amorphous SiO2 with 4.1 F per nm², etch step (*O)SiF3 + Cl2(g) → *OCl + SiClF3(g) (Cl2 breaking the last Si-O back bond; once the site has reacted with 1 HF), at a site where one Si atom starts bonded to F at 1.56, F at 1.56, F at 1.57, O at 1.60 Å, 1.45 nm² cell
functional: r²SCAN+rVV10
remark: one patch of a glass that a learned potential made; one site of one small amorphous model; the surface is metastable, as it has a lower form
O-Cl distance of the newly formed bond in the product: 1.69 Å

the reaction AlI3* → AlI2* + I* on Al-terminated NiAl(100)
functional: RPBE//rev-vdW-DF2
remark: it probably has a faster way to split; the top lies below the separated reactants or products
barrier height from the adsorbed reactant to the transition state: -0.11 eV
TS energy vs. gas-phase reactant: -1.93 eV

Ru(0001), with a quarter layer of O in hcp hollows (2×2), C atom (bonded to 3 H and C; C-C 1.51 Å) of intact adsorbed Hf(NEtMe)4, coverage 0.57 per nm²
functional: RPBE ΔSCF on r²SCAN+rVV10 geometries
remark: not checked against measurements
core-level C 1s binding-energy shift (relative to C bonded to 3 H and C in gaseous Hf(NEtMe)4, after adding the adsorbate-free surface's work function): -0.47 eV

a-Ga2O3, Ga atom (with a share of the trapped electrons; neighbours O at 1.90, 1.94 and 1.96 Å; nearest metal Ga at 2.45 Å; 2.54 Å from the defect) at interstitial H (charge -1; as a hydroxyl; nearest metals Ga at 2.4 Å, Ga at 2.5 Å, Ga at 2.7 Å, Ga at 2.9 Å and Ga at 3.2 Å)
functional: DFT-r2SCAN
remark: a learned potential made the glass; metals trap two of the electrons; includes a lasting rearrangement of the glass
change in atomic-sphere s occupancy Δns (same atom, with the defect minus without): 0.10

silicon dangling bond bonded to three N with Al substituted for the silicon atom, near the interface of Si3N4 on the polar faces of Al0.25Ga0.75N, a-Si3N4/Al0.25Ga0.75N(000-1) N-face, interface 2, 1.0 Å into the a-Si3N4
functional: DFT-HSE06
remark: one site in one model; shallow levels aren't counted
stable charge from the valence band maximum to the conduction band minimum of Al0.25Ga0.75N: 0.00 e

bare In0.5Ga0.5As(110), Cl atom (bonded to Ga of the surface) of reacted SiH2Cl2 (split into ClH2Si (on As) and Cl (on Ga)), coverage 0.69 per nm²
functional: r²SCAN+rVV10
remark: the alloy is an ordered stand-in; other products may be lower
d(Cl–Ga_surf): 2.20 Å
vertical position with respect to the top non-H surface atom prior to adsorption: 1.4 Å

fluorine loss from adsorbed PF3 (PF3* → PF2* + F*) on the Mo/Si-terminated (110) slab of tetragonal MoSi2
functional: RPBE//rev-vdW-DF2
remark: not checked against measurements
energy change of the surface reaction, each species adsorbed on its own: 0.31 eV

Sb_Ti-doped TiO2 anatase (I41/amd) at 6.25% Ti-site occupancy (1.8×10^21 cm^-3), neutral dopants arranged periodically, cell fixed to the undoped r2SCAN cell
functional: DFT-r2SCAN
remark: the same calculation in HSE06 missed its lab check
spin-orbit correction to the optical effective mass m*_opt in a rigid-band model of the pristine host at equal electron density: 0.0 %

baddeleyite-type HfO2, fluorine-for-oxygen substitution paired with a zirconium-for-hafnium substitution, global-minimum configuration found for each charge state
functional: DD-r²SCAN
remark: the supercell may bias an open shell's anisotropy; not checked against measurements
rate of change of formation energy with (001) in-plane biaxial tensile strain at charge 0: -34 meV/%
∂E_form/∂ε for [100] uniaxial loading with free lateral relaxation, tensile strain positive, charge 0: -39 meV/%

luzonite Ga0.75Al0.25As, scandium-for-aluminum substitution, ordered phase of the alloy
functional: DFT-HSE06
dNN(Sc–As) at q = 0: 2.60 Å
Sc displacement from the ideal lattice site, charge state 0: 0.02 Å

hexafluoroacetylacetone (enol) adsorbed on bare Ti(0001), coverage 0.84 per nm², intact
functional: vdW-DF2
remark: at best metastable, as a reacted form is lower in r2SCAN+rVV10
shortest O-Ti bond length between adsorbate and surface: 2.12 Å

pre-reaction complex of the gas-phase protolysis Pt(OH)Cl(CO)2 + H2O → Pt(OH)2(CO)2 + HCl, singlet state
functional: ωB97X-D3(BJ)
length of the Pt–Cl bond that is cleaved in the reaction: 2.28 Å
bond order (Mayer) of the Pt–Cl bond broken on going from reactants to products: 0.80
length of the H–O bond that is cleaved in the reaction: 0.98 Å
bond order (Mayer) of the H–O bond broken on going from reactants to products: 0.96
Pt–O separation for the bond created by the reaction: 3.36 Å
MBO(Pt–O) for the bond formed during the reaction: 0.02

interstitial O near the interface of amorphous HfO2 on amorphous In3GaZn2O8, 5.4 Å into the amorphous In3GaZn2O8 from interface 2, bonded to 2 O at charge +2, bonded to 2 In + 1 Zn at charge -2, Fermi level at the VBM of amorphous In3GaZn2O8, against O2 molecules
functional: DFT-HSE06
remark: one site in one model; its depth differs with its charge; not checked against measurements
ΔHf (q = +2): -0.43 eV
ΔHf (q = +1): 0.54 eV

clean (110) surface of tungsten, reacted SiH3Cl (split into SiH3 (on W) and Cl (on W)), adsorption density 0.88 nm⁻²
functional: r²SCAN on r²SCAN+rVV10 geometries
remark: other products may be lower
work function of the adsorbate-covered surface: 4.64 eV

the reaction SiCl2N(CH3)2* → N(CH3)2* + SiCl2* on Sc/Si-terminated ScSi(010) (axes c < a < b)
functional: rev-vdW-DF2
remark: further bonds break past the saddle
TS N···Si distance (bond cleavage): 2.75 Å
abs(ν_imag) at the TS, rigid slab: 99 cm⁻¹
net Bader charge of the adsorbate at the transition state: -1.35 e
E_ZPE(TS) − E_ZPE(IS): -0.07 eV

C (Fd-3m), Be on C's site next to Be on C's site, charge 0, spin 1, about C3v symmetry, nucleus: C with 3 C at 1.50 to 1.57 Å and 1 Be at 1.60 Å, 2.99 Å from the atom with the most spin, mean of 3 alike
functional: PBEsol on HSE06 geometries
A_iso(¹³C): 8.83 MHz
¹³C anisotropic hyperfine parameter b (A∥ = a + 2b): 4.68 MHz
Voronoi atomic spin population ρ: 0.072 electrons

Al-Ti compound Al3Ti (I4/mmm, #139), freestanding 1.37-nm-thick (112)-oriented thin film, TiAl3-type structure, 6 atomic layers, 300 K, conduction along [11-1]
functional: RPBE on rescaled r²SCAN geometries
remark: not checked against measurements; functionals differ widely on its moments
Sharvin conductance per width GSh/W at a Fermi-level offset of -0.2 eV: 8.40 G₀/nm
Sharvin conductance per width GSh/W at a Fermi-level offset of -0.1 eV: 7.02 G₀/nm
Sharvin conductance per width GSh/W at a Fermi-level offset of +0.1 eV: 7.13 G₀/nm
Sharvin conductance per width GSh/W at a Fermi-level offset of +0.2 eV: 5.83 G₀/nm

a-AlF3, reaction Al* + 3 F* + 2 pyridine(g) → Al vacancy + AlF3(py)2(g) (py = pyridine) at a top Al atom (originally bonded to 5 F), A = 1.39 nm² per surface cell
functional: r²SCAN+rVV10
remark: not checked against measurements; one site of one small amorphous model
net reaction energy per atom removed: 1.49 eV

amorphous In-Ga-Zn oxide (In:Ga:Zn = 1:4:1), Zn atom (bonded to 5 O at 1.95 to 2.22 Å), defect-free, quenched sample 4
functional: LAK on r²SCAN geometries
remark: such values missed their lab check; a learned potential made the glass
⁶⁷Zn C_Q: 21.2 MHz

CaF2 (Fm-3m), Cr migration by the interstitial mechanism, path: the lowest for long-range travel, charge +3
functional: DFT-r2SCAN
remark: the supercell may bias an open shell's anisotropy; not checked against measurements
activation energy for migration under hydrostatic strain, volume change -1.5%: 2.182 eV
activation energy for migration under hydrostatic strain, volume change +1.5%: 2.079 eV
lowest migration barrier over all orientations under -2% biaxial strain in the (001) plane: 2.182 eV
lowest migration barrier over all orientations under +2% biaxial strain in the (001) plane: 1.993 eV
minimum hopping barrier among orientations at ε = -1% under uniaxial stress σ ∥ [110]: 2.134 eV
minimum hopping barrier among orientations at ε = +1% under uniaxial stress σ ∥ [110]: 2.067 eV

polar o-phase (Pca21) HfO2 containing uncompensated O vacancies at a site concentration of 1.56%, in its most stable orientation for a coherent match to the (001) plane of the polar polymorph under 0% biaxial strain, Hf32O63 supercell
functional: DFT-r2SCAN
remark: not checked against measurements
shortest axis of the pseudocubic unit cell: 5.029 Å
intermediate-length cell edge in the pseudocubic setting: 5.051 Å
max(apc, bpc, cpc): 5.244 Å

wurtzite GaN (P63mc, #186), scandium-for-gallium substitution paired with a nitrogen vacancy, charge -1, spin 1, about Cs symmetry, nucleus: N with 4 Ga at 1.94 to 2.00 Å, 3.14 Å from the atom with the most spin
functional: DFT-HSE06
remark: the ground state is unsure
PAW-sphere p spin population of the atom: 0.049 electrons

added Ni atom in a-WO3, +2 charge state, average over supercells
functional: DFT-r2SCAN
remark: a learned potential made the glass
Bader charge of Ni at the transition state of migration: 1.39 e
transition-state total magnetic moment for migration: 2 Bohr magnetons
nearest-neighbor distance of Ni at the transition state of migration: 1.86 Å
glass strain energy at the top of the migration barrier: 2.25 eV

β-Si3N4 (P63/m, #176), aluminum-for-silicon substitution paired with a silicon-on-nitrogen antisite, 3-coordinate N site, mean N–Si bond length 1.73 Å, spin-only moments 0 μB (charge 0) and 1 μB (charge -1), charge -1 in a higher-lying local minimum
functional: DD-r²SCAN
remark: one charge is never the lowest (negative U); the pair isn't bound at some charges; such values missed their lab check
relaxation energy in charge state 0, from the equilibrium geometry of charge state -1: 1.27 eV
Huang-Rhys parameter for charge state 0, from the relaxed geometry of charge state -1: 22
effective phonon energy at charge 0, 0/-1 configuration coordinate: 51 meV
relaxation energy in charge state -1, from the equilibrium geometry of charge state 0: 1.48 eV
Huang-Rhys parameter for charge state -1, from the relaxed geometry of charge state 0: 44
effective phonon energy at charge -1, 0/-1 configuration coordinate: 30 meV

amorphous InGaZnO4, reaction Zn-O + H2S → Zn-SH + H-O of one molecule with one Zn-O bond, at one 1.92 Å bond picked as typical, with the attacked Zn bonded to 4 O, and the leaving O to 1 Ga, 1 Zn and 1 In at angles of 110° and 113° to the bond, at the transition state
functional: r²SCAN+rVV10
remark: a learned potential made the glass; other bonds change too
Bader charge on Zn at the site of attack: 1.19 e
Bader charge on the leaving O atom: -1.26 e
Bader charge q of the S from the incoming molecule: -0.10 e
Bader charge on the transferred H atom: 0.30 e

elementary step *SiI3OCH(CH3)2 → *SiI2OCH(CH3)2 + *I on the Si/Ti-terminated (131) facet of TiSi2 (C54 structure, a < b < c)
functional: rev-vdW-DF2
remark: not checked against measurements; an adsorbate has partly split
energy change of the surface reaction, each species adsorbed on its own: -1.21 eV

the reaction AlCl3* → AlCl2* + Cl* on Mo(110)
functional: rev-vdW-DF2
remark: this method puts whole depositions too far uphill
energy change of the surface reaction, each species adsorbed on its own: -0.49 eV

GeSe2 (amorphous), one HF molecule
functional: rev-vdW-DF2 on r²SCAN+rVV10 geometries
remark: not checked against measurements; a learned potential made the glass; in some cells a lower path may be missing, or what the saddle joins is unconfirmed, or the top is approximate, as no saddle converged
overall permeation barrier along the optimal minimum-energy path (MEP) through the glass, referenced to the isolated gas species (5-cell median): 0.05 eV
median diffusion barrier over 5 cells (highest point on the lowest-barrier path through the glass, relative to the lowest-energy site): 0.41 eV

reaction Sc(N(CH3)2)3* → Sc(N(CH3)2)2* + N(CH3)2* on Al/Sc-terminated Al3Sc(111) precovered with 10.3 Sc per nm², lateral cell area: 2.03 nm²
functional: RPBE//rev-vdW-DF2
barrier height from the adsorbed reactant to the transition state: 0.69 eV
TS energy vs. gas-phase reactant: -2.42 eV
difference in gas-referenced transition-state energy between the covered and clean surfaces (covered − clean): -2.16 eV

amorphous In-Ga-Zn oxide (In:Ga:Zn = 1:1:2), Zn atom (bonded to 3 O and 1 H; to 4 O without the defect; 1.69 Å from the defect) at an O vacancy with one H 2.1 Å away (charge -1; as H on metal; the missing O was bonded to 1 Ga and 3 Zn; the metals nearest to the vacant site are Ga at 1.5 Å, Zn at 1.7 Å, Zn at 1.8 Å, Zn at 2.0 Å and Zn at 3.3 Å)
functional: DFT-r2SCAN
remark: not checked against measurements; a learned potential made the glass; it may ionize in a larger cell; metals trap two of the electrons, and in HSE06 such forms are almost never as stable as charge +1; without the cell's charged background, about 0.2 eV higher per unit of positive charge; with the core hole its sign may differ
Zn 1s binding energy shift in the initial-state approximation, relative to the Zn mean in the pristine film: 0.56 eV
initial-state chemical shift of the Zn 1s XPS binding energy from the same atom's defect-free value: 0.72 eV

TiB2 (titanium boride) (P6/mmm, #191), AlB2-type crystal, [0001] tensile test, cell otherwise free to relax
functional: DFT-r2SCAN
ΔV/V0 at 15% tensile strain: 12.0 %
ΔV/V0 at 17.5% tensile strain: 14.1 %
ΔV/V0 at 20% tensile strain: 16.1 %
ΔV/V0 at 22.5% tensile strain: 18.2 %
ΔV/V0 at 25% tensile strain: 20.4 %

amorphous In-Zn oxide (In:Zn = 5:1), O atom (bonded to 3 In; 3.17 Å from the defect) at an O vacancy (charge 0; the missing O was bonded to 3 In; nearest metals In at 1.6 Å, In at 1.7 Å, In at 2.0 Å and In at 3.8 Å)
functional: DFT-r2SCAN
remark: not checked against measurements; a learned potential made the glass; with the core hole its sign may differ
O 1s binding energy shift in the initial-state approximation, relative to the O mean in the pristine film: 0.27 eV
initial-state chemical shift of the O 1s XPS binding energy from the same atom's defect-free value: 0.27 eV